Calculated properties

amorphous In-Ga oxide (In:Ga = 1:2), O atom (bonded to 2 In and 1 Ga at 1.82 to 2.18 Å), defect-free, quenched sample 8 by r²SCAN with semicore states (remark: such values missed their lab check; a learned potential made the glass) → C_Q(¹⁷O) 5.19 MHz